Si diffusion along the Σ11 (113)[1-10] symmetric tilt grain boundary in bcc Mo
functional: DFT-r2SCAN
remark: this method missed its lab check
Q along [1-10] (formation + migration): 1.90 eV
Q along [33-2] (formation + migration): 3.36 eV
activation energy in the easiest direction minus the bulk value: -2.34 eV
Q_gb,min − Q_bulk + E_seg: -3.73 eV

hydroxylated (001) face of anatase-phase TiO₂ bearing 4.7 terminal OH groups per square nanometer, Cl atom (bonded to Si) of intact adsorbed Si(nPr)Cl3, surface coverage 0.78 nm⁻²
functional: r2SCAN ΔSCF on r2SCAN+rVV10 geometries
remark: its lab check passed, but had no case like this; the real surface's full reconstruction is left out
Cl 2p3/2 core-level binding energy (CLBE, from the surface's pre-adsorption vacuum level, aligned to one measured peak): 204.82 eV